Compound & Symmetry & Case & Method & q_Bader(Cr) at the transition state [e] & μ(Cr) at the transition state [μB] & Relaxation volume at the saddle point [Å3] & Closest Cr-N contact in the saddle-point configuration [Å] & Closest Cr-Nb contact in the saddle-point configuration [Å] \\
\hline
Nb4N3 & I4/mmm, tetragonal & Cr diffusion by exchange with a vacancy, on Nb's site, paired with a vacancy of Nb & r²SCAN & 1.16 & 2.15 & -6.8 & 2.06 & 2.54 \\